HSE06 ΔSCF on r2SCAN+rVV10 geometries gives a C atom (in C2H8N, which has no bond to the surface; bonded to 3 H and N; one of 2 alike) of reacted HNMe2 (turned into C2H8N (with H from the slab, with no bond to the surface)) on am-SiO<sub>2</sub> with a surface OH concentration of 4.1 per nm² (coverage 0.69 per nm²) (remark: not checked against measurements; one small patch, and a learned potential made the glass; the surface is metastable, as it has a lower form; other products may be lower) a core-level C 1s binding-energy shift (relative to C bonded to 3 H and N in gaseous HNMe2) of 0.83 eV.